DFT results

According to LDA, FeCoNi (Imm2) has a degree of spin polarisation around E<sub>F</sub> of -19.62 % and a maximum spin magnetic moment on a single atom of 2.210 Bohr magnetons.
According to PBEsol, Pb substituting for Al in Fe2AlO4 spinel (Fd-3m) (1 in 4) has a degree of spin polarisation around E<sub>F</sub> of -54.74 %, a net spin magnetic moment per cell of 35.09 Bohr magnetons and a maximum spin magnetic moment on a single atom of 3.784 Bohr magnetons.
At the LDA level, the neutral nickel vacancy (V<sub>Ni</sub>) in L12 Ni<sub>3</sub>Fe (32-atom host supercell) shows a degree of spin polarisation around E<sub>F</sub> of -49.12 %, a net spin magnetic moment per cell of 36.07 Bohr magnetons and a maximum spin magnetic moment on a single atom of 2.750 Bohr magnetons.
According to r2SCAN, the (110) surface of Mn2GaAl (Pmmm) (8.7 Å film) (remark: doubtful) has a degree of spin polarisation around E<sub>F</sub> of -24.15 %.
According to PW91, a (110) film of NiFe (about 9 Å thick ({100} on the underlying cubic axes)) (remark: doubtful) has a degree of spin polarisation around E<sub>F</sub> of -68.34 %.
At the PBE level, the (0001) Mn<sub>3</sub>Sn surface (P6<sub>3</sub>/mmc) (film 6.5 angstroms in thickness) shows a degree of spin polarisation around E<sub>F</sub> of -41.97 % and a maximum spin magnetic moment on a single atom of 3.361 Bohr magnetons.
At the PBEsol level, VCo2Al (Fm-3m) (remark: doubtful: the average over energy may be far from the value at the Fermi level itself, and can even change the other way) shows a degree of spin polarisation around E<sub>F</sub> of 49.35 %.
According to LDA, the (100) surface of SmPd2Ga2 (I4/mmm) (4.1 Å film) has a degree of spin polarisation around E<sub>F</sub> of 80.88 % and a maximum spin magnetic moment on a single atom of 5.552 Bohr magnetons.
At the PBE level, the (110) surface of Fe2Co2PtNi (P4/mmm) (6.1 Å film) (remark: doubtful) shows a degree of spin polarisation around E<sub>F</sub> of -66.27 %.
At the vdW-DF-cx level, Co substituting for Ag in Ag (Fm-3m) (1 in 27) shows a degree of spin polarisation around E<sub>F</sub> of -31.78 %, a net spin magnetic moment per cell of 1.202 Bohr magnetons and a maximum spin magnetic moment on a single atom of 1.614 Bohr magnetons.
At the PBEsol level, the (010) surface of MnFeCo2 (Imm2) (8.0 Å film) shows a degree of spin polarisation around E<sub>F</sub> of -24.26 % and a maximum spin magnetic moment on a single atom of 3.212 Bohr magnetons.
At the PBE level, the (110) Co<sub>2</sub>FeSi surface (Fm-3m) (film 7.9 angstroms in thickness) shows a degree of spin polarisation around E<sub>F</sub> of -20.73 % and a maximum spin magnetic moment on a single atom of 2.929 Bohr magnetons.
According to LDA, an atomically thin sheet of Cr<sub>2</sub>SbBr<sub>2</sub>I (Pmm2) (1L nanosheet) has a degree of spin polarisation around E<sub>F</sub> of 85.91 % and a maximum spin magnetic moment on a single atom of 3.728 Bohr magnetons.
According to PBEsol, Heusler TiCo2Sn (Fm-3m) (remark: doubtful: the average over energy may be far from the value at the Fermi level itself, and can even change the other way) has a degree of spin polarisation around E<sub>F</sub> of 11.87 %.
At the PW91 level, an iron substitutional (Fe<sub>Au</sub>) in Au (gold) (substitution level 1/27) shows a degree of spin polarisation around E<sub>F</sub> of -30.77 %, a net spin magnetic moment per cell of 2.736 Bohr magnetons and a maximum spin magnetic moment on a single atom of 2.845 Bohr magnetons.
At the PBEsol level, the (100) surface of CeAgSb2 (P4/nmm) (6.5 Å film) (remark: doubtful) shows a degree of spin polarisation around E<sub>F</sub> of 53.86 %.
At the rev-vdW-DF2 level, β-H<sub>2</sub>CoO<sub>2</sub> shows a degree of spin polarisation around E<sub>F</sub> of -99.84 % and a maximum spin magnetic moment on a single atom of 2.612 Bohr magnetons.
According to PBE, a (101) surface slab of MnFe (film thickness ~8 Å, {111}-oriented with respect to the parent cubic axes, Co in place of the outermost Mn) (remark: doubtful) has a degree of spin polarisation around E<sub>F</sub> of -0.96 % and a maximum spin magnetic moment on a single atom of 1.979 Bohr magnetons.
According to AM05, copper on the nickel site (Cu<sub>Ni</sub>) in MnNiP (P-62m) (x_Cu = 16.7%) (remark: doubtful: the average over energy may be far from the value at the Fermi level itself, and can even change the other way) has a degree of spin polarisation around E<sub>F</sub> of -45.76 %.
According to PBEsol, germanium on the arsenic site (Ge<sub>As</sub>) in Ba<sub>2</sub>Mn<sub>3</sub>As<sub>2</sub>O<sub>2</sub> (I-4m2) (substitution level 1/8) (remark: doubtful: the average over energy may be far from the value at the Fermi level itself, and can even change the other way) has a degree of spin polarisation around E<sub>F</sub> of -14.06 %.
According to BLYP, the (010) PtNiCu<sub>2</sub> surface (Cm) (film 5.3 angstroms in thickness) (remark: doubtful) has a degree of spin polarisation around E<sub>F</sub> of -67.40 %.
According to PBE, a (110) surface slab of FePt (iron platinum) (roughly 11 Å in thickness, corresponding to a {100} face of the cubic parent) (remark: doubtful) has a degree of spin polarisation around E<sub>F</sub> of -43.86 %.
According to LDA, Cr5Te8 (C2/m) has a degree of spin polarisation around E<sub>F</sub> of 14.67 % and a maximum spin magnetic moment on a single atom of 2.605 Bohr magnetons.
According to PBEsol, the (110) CoCuAl<sub>2</sub> surface (P4/mmm) (film 10.2 angstroms in thickness) (remark: doubtful) has a degree of spin polarisation around E<sub>F</sub> of -19.01 %.
According to r2SCAN, the (110) B2 CoFe surface (Pm-3m) (film 5.9 angstroms in thickness) (remark: doubtful) has a degree of spin polarisation around E<sub>F</sub> of -56.92 %.
According to PBEsol, a neutral manganese-on-zirconium antisite (Mn<sub>Zr</sub>) in cubic Laves phase ZrMn<sub>2</sub> (24-atom host supercell) has a degree of spin polarisation around E<sub>F</sub> of 24.45 % and a maximum spin magnetic moment on a single atom of 3.108 Bohr magnetons.
According to PBEsol, the (110) NiAg surface (Pm-3m) (film 8.5 angstroms in thickness) (remark: doubtful) has a degree of spin polarisation around E<sub>F</sub> of -73.25 %.
According to r2SCAN, MnPtSb (F-43m) (remark: doubtful: the average over energy may be far from the value at the Fermi level itself, and can even change the other way) has a degree of spin polarisation around E<sub>F</sub> of 43.80 %.
According to PBE, the (110) surface of Heusler Co2MnGa (Fm-3m) (8.1 Å film) (remark: doubtful) has a degree of spin polarisation around E<sub>F</sub> of -2.39 %.
At the PBEsol level, the (100) MnFeNi<sub>2</sub> surface (I-4m2) (film 3.5 angstroms in thickness) (remark: not the ground state) shows a degree of spin polarisation around E<sub>F</sub> of -61.56 % and a maximum spin magnetic moment on a single atom of 3.737 Bohr magnetons.
According to PBE, a neutral aluminum-on-cobalt antisite (Al<sub>Co</sub>) in CoAl (cobalt monoaluminide) (P2<sub>1</sub>3) (32-atom host supercell) has a degree of spin polarisation around E<sub>F</sub> of -6.51 % and a maximum spin magnetic moment on a single atom of 0.319 Bohr magnetons.
According to PBE, the (11-20) CoAg surface (P-6m2) (film 6.8 angstroms in thickness) has a degree of spin polarisation around E<sub>F</sub> of -73.13 % and a maximum spin magnetic moment on a single atom of 1.823 Bohr magnetons.